First-principles data

r2SCAN meta-GGA predicts that V3Sb4 in C2/m has a states at the Fermi level of 0.20 per eV per atom.
r2SCAN meta-GGA gives Ni8Ga in I4/mmm a states at the Fermi level of 0.91 per eV per atom.
r2SCAN meta-GGA gives FeNi2CuN in P4/mmm a states at the Fermi level of 0.53 per eV per atom.
r2SCAN meta-GGA predicts that LaGa2Sn2 in Cmcm has a states at the Fermi level of 0.44 per eV per atom.
r2SCAN meta-GGA gives ZrFe4Si2 in Pnnm a states at the Fermi level of 0.53 per eV per atom.
r2SCAN meta-GGA predicts that La4PdAl in P21/m has a states at the Fermi level of 1.00 per eV per atom.
r2SCAN meta-GGA predicts that Pd2InSi in Pmmn has a states at the Fermi level of 0.28 per eV per atom.
r2SCAN meta-GGA predicts that CaMg5Rh2 in Immm has a states at the Fermi level of 0.41 per eV per atom.
r2SCAN meta-GGA gives Mo2Rh5Pt in Amm2 a states at the Fermi level of 0.83 per eV per atom.
r2SCAN meta-GGA predicts that Fe2AlGe in Pm-3m has a states at the Fermi level of 0.38 per eV per atom.
r2SCAN meta-GGA gives Hf3O in R32 a states at the Fermi level of 0.29 per eV per atom.
r2SCAN meta-GGA predicts that NbCuZnAl in Pmmm has a states at the Fermi level of 0.40 per eV per atom.
r2SCAN meta-GGA gives RhIrCuSi in F-43m a states at the Fermi level of 0.30 per eV per atom.
r2SCAN meta-GGA predicts that TiV2C2 in R-3m has a states at the Fermi level of 0.29 per eV per atom.
r2SCAN meta-GGA gives La3Au4In7 in C2/m a states at the Fermi level of 0.37 per eV per atom.
r2SCAN meta-GGA gives Sc3PdGa3Ge2 in P-62m a states at the Fermi level of 0.40 per eV per atom.